First-principles data

Task: estimate the hybrid DFT (HSE06) result for NiC2N2SeS (Cm).
Answer: theoretical band gap 2.30 eV

Task: estimate the HISS result for the (010) surface of BeZn3SeTe3 (Cm) (6.2 Å film).
Answer: theoretical band gap 3.03 eV